[r²SCAN] Ta2AlW6Ti3 (Imm2): average distance d_avg from Al to the 14 nearest atoms = 2.948 Å